| formula | space group | system | method | remark | result |
|---|---|---|---|---|---|
| Ti2O(PO4)2 | P-1 | Ta_{Ti}, Wyckoff site 2i, x = 0.28, y = 0.77, z = 0.15 | hybrid DFT (HSE06) | further charges may be stable | transition level above valence band (+1/0) 3.97 eV; transition level below conduction band (+1/0) 0.82 eV |
| Ba2BN2F | Pnma | Ba vacancy, site 4c at 0.18 0.25 0.51 | r²SCAN with HSE06 band edges | - | zero phonon line (electron capture at charge -1) 2.56 eV; relaxation energy (electron capture at charge -1) 0.65 eV; mean phonon energy (electron capture at charge -1) 47 meV; lower bound on the Huang Rhys factor (electron capture at charge -1) 13.9; classical barrier to nonradiative capture (electron capture at charge -1) 1.41 eV; emission peak if radiative (electron capture at charge -1) 1.92 eV |
| Al2CS | I-42d | interstitial H, in the growth that favours it most | r²SCAN with HSE06 band edges | - | formation energy with Fermi level at valence band top (charge +1) -0.34 eV; formation energy with Fermi level at valence band top (charge -1) 3.86 eV |
| Te2SO7 | Pmn2_1 | Cl_{O}, 4b lattice site, (x, y, z) = (0.24, 0.91, 0.87), growth limit where this defect forms most easily | r²SCAN+rVV10 with HSE06 band edges | - | formation energy with Fermi level at valence band top (charge +1) -1.06 eV; formation energy with Fermi level at valence band top (charge 0) 2.08 eV; formation energy with Fermi level at valence band top (charge -1) 5.25 eV |
| InAlSb2 | I-42d | C_{Sb}, defect formation energy minimized over growth conditions | r²SCAN+rVV10 with HSE06 band edges | - | formation energy with Fermi level at valence band top (charge 0) 2.77 eV; formation energy with Fermi level at valence band top (charge -1) 2.79 eV |
| baddeleyite (zirconium(IV) oxide) | - | Y_{Zr}–C_{O} complex | PBE0 | C_O–Y_Zr(+5) may not be converged; C_O(+6) may not be converged | binding energy (positive if they attract) (C_O(+6) + Y_Zr(-1) → C_O–Y_Zr(+5)) 1.43 eV |
| Cu2GaAlSe4(1 0 1) slab | I-4 | Cu-terminated, with Se, Cu, Se and Ga beneath and, on the other side, Se-terminated, with Al, Se and Ga beneath | DFT (r2SCAN) | - | mean surface energy 0.50 J/m²; mean tensile surface stress averaged over directions 0.0 N/m |
| Ba2Sc2P2O | I4/mmm | - | r²SCAN+rVV10 | - | magnetisation 0.045 T; spin polarisation at Fermi level -10 % |
| scheelite-type barium molybdate(VI) | I4_1/a | H_{i} | DD-RSH-CAM | - | transition level above valence band (+1/0) 5.30 eV; transition level below conduction band (+1/0) 2.15 eV; transition level above valence band (0/-1) 6.39 eV; transition level below conduction band (0/-1) 1.05 eV |
| Ba4RhSbO8 | Cmmm | K on Ba's site, site 4j at 0 0.14 0.5, in the growth that favours it most | r²SCAN with HSE06 band edges | further charges may be stable | formation energy with Fermi level at valence band top (charge -1) 1.60 eV |
| beta-anhydrous magnesium sulfate | - | Cu_{i} | r²SCAN with HSE06 band edges | further charges may be stable | emission width at 300 K (electron capture at charge +2) 0.83 eV |
| Ag2HgSnTe3S | Cm | Sb on Sn's site | r²SCAN+rVV10 with HSE06 band edges | - | unpaired electrons (charge +1) 0.00; unpaired electrons (charge 0) 1 |